Computed values

With r2SCAN, we obtain for RbLi2AsCl6 [R-3] a hole mass (harmonic mean over directions) of 4.087 m_e.